{"formula": "Ag2AuF6Ga(010) surface", "sg": "#12", "case": "17.1 Å slab", "xc": "HISS", "computed smallest valence-to-conduction band gap at the same k-point [eV]": 3.938}
{"formula": "AlAs5B2Ga2", "sg": "#160", "xc": "r2SCAN", "computed smallest valence-to-conduction band gap at the same k-point [eV]": 0.433}